pristine (0001) facet of α-phase Al2O3, N atom (bonded to 2 C and Zr, and to Al of the surface; one of 2 alike) of intact adsorbed ZrCp(NMe2)3, at a coverage of 0.73/nm² by HSE06 ΔSCF on r2SCAN+rVV10 geometries (remark: not checked against measurements; partly dissociated, with a bond stretched by over 18%; at best metastable, as a reacted form is lower) -> ΔBE N 1s vs. isolated ZrCp(NMe2)3 molecule (N bonded to 2 C and Zr, 3-atom average) 0.54 eV
hydroxyl-terminated wurtzite ZnO(0001) with bridging OH at a surface density of 5.6 nm⁻², N atom (bonded to 2 C and Hf; one of 2 alike) of intact adsorbed Hf(NMe2)4, at a coverage of 0.92/nm² by r2SCAN ΔSCF on r2SCAN+rVV10 geometries (remark: not checked against measurements; the slab has an unscreened polarization field; a bond of the surface opens) -> shift of the nitrogen 1s binding energy from that of nitrogen bonded to 2 C and one Hf in tetrakis(dimethylamino)hafnium vapour -2.65 eV, initial-state component of the N 1s XPS chemical shift with respect to N bonded to 2 C and Hf in gaseous tetrakis(dimethylamido)hafnium -1.68 eV, part of the N 1s core-level shift arising from screening of the core hole, referenced to N bonded to 2 C and Hf in tetrakis(dimethylamino)hafnium vapor -0.97 eV
β-Si3N4(0001) termination carrying 6.0 NH2 + 6.0 NH per nm², N atom (in C2H10N3Si; bonded to H, N and Si) of the adsorbed product of the step N-SiH(NMe2)2* + N2H4 → N-SiH(NMe2)(NHNH2)* + HNMe2 (earlier: SiH(NMe2)3 binds at N-H and loses NMe2 as HNMe2), at a coverage of 0.67/nm² by HSE06 ΔSCF on r2SCAN+rVV10 geometries (remark: not checked against measurements; the product may have lower forms) -> N 1s XPS chemical shift referenced to the N atom bonded to N and 2 H in the free N2H4 molecule -2.77 eV
F–Si(100)(2×1) with one Si–F bond per dimer atom, N atom (in C2H8NSi; bonded to 2 C and Si) of reacted SiH3(NMe2) (split into C2H8FNSi (with F from the slab, with no bond to the surface) and H (on Si)), at a coverage of 0.85/nm² by PBEsol ΔSCF on r2SCAN+rVV10 geometries (remark: not checked against measurements; other products may be lower) -> core-level N 1s binding-energy shift (relative to N bonded to 2 C and Si in gaseous SiH3(NMe2)) -0.02 eV
amorphous HfO2 with 6.7 OH per nm², N atom (in C9H17N2Zr; bonded to 2 C and Zr, and to Hf of the surface) of the adsorbed product of the step O-H* + ZrCp(NMe2)3 → O-Zr(C5H5)(NMe2)2* + HNMe2, coverage 0.84 per nm² by r2SCAN ΔSCF on r2SCAN+rVV10 geometries (remark: not checked against measurements; one small patch, and a learned potential made the glass; the product may have lower forms) -> ΔBE N 1s vs. isolated ZrCp(NMe2)3 molecule (N bonded to 2 C and Zr, 3-atom average) -0.50 eV, initial-state part of the N 1s shift (relative to N bonded to 2 C and Zr in gaseous ZrCp(NMe2)3, a mean over 3 such atoms) 0.35 eV, final-state (screening) part of the N 1s shift (relative to N bonded to 2 C and Zr in gaseous ZrCp(NMe2)3, a mean over 3 such atoms) -0.85 eV